wurtzite GaN in P63mc, tin-on-gallium substitution (Sn_Ga) by HSE06 + a hydrogenic model with r²SCAN's band mass (remark: the host's gap may be too narrow; this method missed its lab check) => (+1/0) level relative to the valence band maximum 3.19 eV, (+1/0) level's depth below the conduction band minimum 0.03 eV
isolated Si⁰–Zr⁰ atom pair, lowest-energy electronic solution found, vs. two non-interacting atoms by scalar-relativistic ωB97M-V (remark: not checked against measurements) => V(r = 1.8 Å) 0.818 eV, V(r = 2 Å) -1.518 eV, V(r = 2.2 Å) -2.186 eV